Sr3AlIn2 [P4/mmm]
functional: DFT (r2SCAN)
E_form: -0.40 eV per atom

Ti2Rh [No. 139], +1% biaxial strain parallel to (100), zero out-of-plane strain
functional: DFT-PBEsol
remark: without LO-TO splitting
ω_max(Γ): 335 1/cm

thortveitite-type Sc2Ge2O7 [No. 12], ε_biax = +3% in the (100) plane
functional: DD-RSH-CAM
theoretical band gap: 7.75 eV

CaYCuAl [No. 216]
functional: DFT (r2SCAN)
atomic volume: 23.1 A^3/atom

SrMgSi [No. 62]
functional: optPBE-vdW
atomic volume: 25.5 A^3/atom

Si3C [R3m], at 5 GPa
functional: DFT (r2SCAN)
remark: doubtful: the k-mesh, or the interpolation on it, may be too coarse
bulk resistivity × MFP, basal plane: 18.60 10⁻¹⁶ Ω m²
bulk resistivity × MFP, c direction: 26.78 10⁻¹⁶ Ω m²

NiGeF6 [No. 148]
functional: DFT-PBEsol
E_form: -2.14 eV per atom

MgAl2GeN4 [No. 121], +3% biaxial strain parallel to (100), zero out-of-plane strain
functional: hybrid DFT (HSE06)
theoretical minimum direct band gap: 4.125 eV